We ran GGA-PBEsol on the neutral Si vacancy (V(Si)) (next to 4 Si) in Si3CSn2 (P3m1) (vs. pure elements, 24 atoms/cell) and found that its defect formation energy is 0.62 eV. When a (010)-oriented TeO2 surface (P212121) (d_slab = 9.9 Å) is calculated with MACE-MPA-0 (machine-learned potential), the γ_surf is 0.32 J m⁻².